formula & space group & case & theory & remark & result \\
\hline
Cu & Fm-3m & Ag migration by the vacancy mechanism, path: the lowest for long-range travel, on Cu's site, paired with a vacancy of Cu & r²SCAN & the same calculation in PBEsol missed its lab check & migration volume (positive if pressure raises the barrier) 1.8 Å³; slope of the migration barrier with tensile biaxial strain in the (111) plane (minimum over orientations) -31 meV/%; slope of the migration barrier with tensile biaxial strain in the (111) plane (maximum over orientations) -15 meV/%; slope of the migration barrier with tensile strain under uniaxial stress along [100] (minimum over orientations) -61 meV/%; slope of the migration barrier with tensile strain under uniaxial stress along [100] (maximum over orientations) 33 meV/% \\
diamond cubic Si & - & vacancy-assisted diffusion of substitutional Ge on Si sites, path: the lowest for long-range travel, charge 0 & DD-r²SCAN & a rival form or path lies close; the same calculation in r2SCAN missed its lab check & migration volume (positive if pressure raises the barrier) -4.2 Å³; slope of the migration barrier with tensile biaxial strain in the (001) plane 33 meV/%; slope of the migration barrier with tensile strain under uniaxial stress along [110] (minimum over orientations) -50 meV/%; slope of the migration barrier with tensile strain under uniaxial stress along [110] (maximum over orientations) 81 meV/% \\
MgO & Fm3̄m & vacancy-assisted diffusion of substitutional F on O sites, path: the lowest for long-range travel, charge +1 & r²SCAN & a rival form or path lies close; a doubtful electronic state; not checked against measurements & migration volume (positive if pressure raises the barrier) 10.3 Å³; slope of the migration barrier with tensile biaxial strain in the (001) plane (minimum over orientations) -160 meV/%; slope of the migration barrier with tensile biaxial strain in the (001) plane (maximum over orientations) -143 meV/%; slope of the migration barrier with tensile strain under uniaxial stress along [110] (minimum over orientations) -121 meV/%; slope of the migration barrier with tensile strain under uniaxial stress along [110] (maximum over orientations) -32 meV/% \\
beta-CSi & - & diffusion of interstitial N, path: the lowest for long-range travel, charge 0 & r²SCAN & a rival form or path lies close; not checked against measurements & migration volume (positive if pressure raises the barrier) -3.0 Å³; slope of the migration barrier with tensile biaxial strain in the (001) plane (minimum over orientations) -70 meV/%; slope of the migration barrier with tensile biaxial strain in the (001) plane (maximum over orientations) 313 meV/%; slope of the migration barrier with tensile strain under uniaxial stress along [110] (minimum over orientations) -46 meV/%; slope of the migration barrier with tensile strain under uniaxial stress along [110] (maximum over orientations) 242 meV/% \\
β-Ga₂O₃ & - & diffusion of interstitial Pd, path: the lowest for long-range travel along one line, charge +2 & HSE & a rival form or path lies close; not checked against measurements & migration volume (positive if pressure raises the barrier) 2.5 Å³; slope of the migration barrier with tensile biaxial strain in the (001) plane -115 meV/%; slope of the migration barrier with tensile strain under uniaxial stress along [100] -56 meV/% \\
wurtzite GaN & - & diffusion of interstitial F, path: the lowest for long-range travel along one line, charge -1 & r²SCAN & a rival form or path lies close; not checked against measurements & migration volume (positive if pressure raises the barrier) 2.4 Å³; slope of the migration barrier with tensile biaxial strain in the (001) plane -233 meV/%; slope of the migration barrier with tensile strain under uniaxial stress along [100] -79 meV/% \\
cubic diamond (C) & - & diffusion of interstitial O, path: the lowest for long-range travel, charge 0 & r²SCAN & this method missed its lab check & migration volume (positive if pressure raises the barrier) 0.0 Å³; slope of the migration barrier with tensile biaxial strain in the (001) plane (minimum over orientations) -196 meV/%; slope of the migration barrier with tensile biaxial strain in the (001) plane (maximum over orientations) 393 meV/%; slope of the migration barrier with tensile strain under uniaxial stress along [110] (minimum over orientations) -97 meV/%; slope of the migration barrier with tensile strain under uniaxial stress along [110] (maximum over orientations) 214 meV/% \\
hcp Ru & - & diffusion of interstitial B, path: the lowest for long-range travel along one line & r²SCAN & the same calculation in PBEsol missed its lab check & migration volume (positive if pressure raises the barrier) 2.0 Å³; slope of the migration barrier with tensile biaxial strain in the (001) plane -299 meV/%; slope of the migration barrier with tensile strain under uniaxial stress along [100] -110 meV/% \\
baddeleyite (O₂Zr) & - & vacancy-assisted diffusion of substitutional Ge on Zr sites, path: the lowest for long-range travel along one line, charge -4 & HSE & a rival form or path lies close; not checked against measurements & migration volume (positive if pressure raises the barrier) -2.6 Å³; slope of the migration barrier with tensile biaxial strain in the (001) plane 240 meV/%; slope of the migration barrier with tensile strain under uniaxial stress along [100] 126 meV/% \\
WC-type NTa & - & vacancy-assisted diffusion of substitutional Ge on Ta sites, path: the lowest for long-range travel within one plane & GGA-PBEsol & a rival form or path lies close; not checked against measurements & migration volume (positive if pressure raises the barrier) 3.4 Å³; slope of the migration barrier with tensile biaxial strain in the (001) plane -127 meV/%; slope of the migration barrier with tensile strain under uniaxial stress along [100] (minimum over orientations) -73 meV/%; slope of the migration barrier with tensile strain under uniaxial stress along [100] (maximum over orientations) 11 meV/% \\
HfO₂ & Pca2₁ & diffusion of interstitial P, path: the lowest for long-range travel along one line, charge -1 & HSE & a rival form or path lies close; not checked against measurements & migration volume (positive if pressure raises the barrier) -2.1 Å³; slope of the migration barrier with tensile biaxial strain in the (001) plane 118 meV/%; slope of the migration barrier with tensile strain under uniaxial stress along [100] 39 meV/% \\
zincblende Si₀.₅Ge₀.₅ & - & diffusion of interstitial S, an ordered alloy, path: the lowest for long-range travel, charge 0 & GGA-PBEsol & a rival form or path lies close; not checked against measurements & migration volume (positive if pressure raises the barrier) 0.0 Å³; slope of the migration barrier with tensile biaxial strain in the (001) plane (minimum over orientations) -88 meV/%; slope of the migration barrier with tensile biaxial strain in the (001) plane (maximum over orientations) 176 meV/%; slope of the migration barrier with tensile strain under uniaxial stress along [110] (minimum over orientations) -49 meV/%; slope of the migration barrier with tensile strain under uniaxial stress along [110] (maximum over orientations) 115 meV/% \\